Simulation summary

## substitutional In on an Hf site near the amorphous HfO₂/amorphous In₃GaZn₂O₈ interface, distance to interface 1 = 1.2 Å, in a-HfO₂, O coordination number 6
r2SCAN results
remark: one site in one model; shallow levels aren't counted
stable charge state across the a-In₃GaZn₂O₈ band gap: -1 e

## substitutional Zn on an Al site near the amorphous Al₂O₃/amorphous In₃GaZn₂O₈ interface, distance to interface 2 = 0.7 Å, in a-Al₂O₃, O coordination number 5
r2SCAN results
remark: one site in one model; shallow levels aren't counted
stable charge state across the a-In₃GaZn₂O₈ band gap: -1 e